{"compound": "rhombohedral MnIrBr6", "space_group": "R-3", "method": "r2SCAN", "volume [Å³/atom]": 25.7}